Formula & Space group & Case & Theory & Remark & Result \\
\hline
WMoSe$_{4}$ & P$\bar{6}$m2, No. 187 & +1.6% equibiaxial strain in (0001) & PBE+D3(BJ) & doubtful & mean electronic relative permittivity 13.88; long-wavelength refractive index (mean over directions) 3.726 \\
TaS2 & - & sheet & MS2 & - & density of states within about 0.2 eV of the Fermi level 0.743 states/eV per atom \\
Bi$_{2}$S$_{3}$ (bismuth sulphide) & - & sheet & revPBE+D3(BJ) & - & ionization potential 6.32 eV \\
BiRuO$_{3}$ & R3c, No. 161 & - & SevenNet-l3i5 (machine-learned potential) & - & volume 12.8 Å³ per atom \\